| Formula | Space group | Functional | Remark | Hole eff. mass (directional harmonic avg.) [m_e] |
|---|---|---|---|---|
| KGaBr6 | P1 | r2SCAN | doubtful | 3.577 |